Formula	Space group	Case	Functional	Remark	Result
GaAs	F-43m	Be on Ga's site at the As core of the 30° Shockley partial, Burgers vector 1/6⟨112⟩, line along ⟨110⟩, glide plane (111), core structure: glide set, with its core atoms paired along the line, one defect per 16.0 Å of line	DFT-r2SCAN	-	dNN(Be) at the dislocation core, q = -1 2.24 Å; Löwdin charge on Be at the dislocation core in charge state -1 1.37 e; distance from the dislocation core center to the most stable site, q = -1 2.0 Å; excess Voronoi volume of its most stable site in the clean dislocation core, for charge state -1 -0.6 %
added Be atom in a-SiO2	-	charge 0, mean over cells' lowest sites	DFT-r2SCAN	this method missed its lab check; a learned potential made the glass	d_min(Be–X), X = any neighbouring atom 1.47 Å